Task: estimate the PBEsol + Landauer transport result for the H-decorated Σ9 (114)[11̄0] symmetric tilt grain boundary in bcc W (interstitial solute, areal density 1.17 nm⁻²) (remark: the same calculation in r2SCAN missed its lab check on pure metals' clean boundaries; may not be converged).
Answer: excess specific resistance relative to the clean boundary -0.010 fΩ m², Sharvin-corrected specific resistance 1.21 fΩ m², mean electron reflectance 53.6 % and Landauer conductance per unit cross-sectional area 0.4418 ×10¹⁵ S/m²